DFT results

Experimentally, MgO (Fm-3m) has a band gap of 7.77 eV. With HSE06@PBE, we obtain for h-magnesium monoxide a calculated band gap Eg of 4.87 eV.
With DFT-PBEsol, we obtain for Co6 Ge1 Si5 [Pmm2, no. 25] (-2.25% strain along [001], no Poisson relaxation) a magnetization M of 0.20 Bohr magnetons per atom.
With WC, we obtain for SnSi11 [C222] an electronic DOS in a window of about ±0.4 eV centered on the Fermi energy of 0.367 states/eV per atom.
With DFT (LDA), we obtain for lithium oxide chloride (Li3OCl) [Pm-3m, no. 221] a lowest zone-center optical phonon frequency (negative if imaginary) of 158.4 cm⁻¹.